When ScRuC2 in P4/nmm is calculated with HSE06, the E_f is -0.15 eV atom⁻¹. We ran PBEsol on monoclinic Ca4Ni4Al in C2/m (remark: doubtful) and found that its D(E) averaged from about 0.2 eV below to about 0.2 eV above E_F is 0.518 states/eV per atom. When rhombohedral In3VO7 in R3m is calculated with HSE06, the computed minimum direct band gap is 4.375 eV and the harmonic mean of the directional hole effective masses is 1.944 m_0. When orthorhombic CoNiAgCu in Pmm2 (+1% uniaxial strain along [001]) is calculated with LDA, the element-resolved orbital moment for the most magnetic element is 0.111 μ_B, the E(ε) − E(0) is 0.624 meV/atom and the tension-positive uniaxial stress is 1.802 GPa. When FeCo3Zn4 in P4/mmm (+3% biaxial strain in the (001) plane, other dimensions held) is calculated with r2SCAN (remark: doubtful), the E(ε) − E(0) is 19.39 meV/atom. When tetragonal BaSb4O6 in P4/mmm is calculated with PBEsol, the D(E) averaged from about 0.4 eV below to about 0.4 eV above E_F is 0.138 states/eV per atom. We ran r2SCAN on monoclinic Cr8Co6PdPt in P2/m (on the lattice of Ti8Co6PdPt) and found that its nearest-neighbor distance averaged over all atoms is 2.527 Å and its average of the 14 shortest interatomic distances from the Cr site is 2.807 Å. We ran optB88-vdW on tetragonal Cu3AsTe4 in I-42m and found that its D(E) averaged from about 0.2 eV below to about 0.2 eV above E_F is 0.493 states/eV per atom. We ran TM on Co2Ni2GeSi in P4mm (remark: doubtful) and found that its V/N is 11.4 A^3/atom. We ran SevenNet-l3i5 (machine-learned potential) on trigonal TaNi2P2 in P-3m1 and found that its isotropic shear modulus μ (Hill approximation) is 44.27 GPa, its VRH Young's modulus is 122.7 GPa, its elastic stiffness c11 is 220.2 GPa, its elastic stiffness c12 is 153.4 GPa, its elastic stiffness c13 is 143.3 GPa and its elastic stiffness c33 is 296.0 GPa. When orthorhombic Sn2Te in Cmcm is calculated with PET-OMat-S (machine-learned potential), the V/N is 29.5 A^3/atom. We ran HSE06 on orthorhombic Cd2Hg3S4Se in Imm2 and found that its computed minimum direct band gap is 0.886 eV.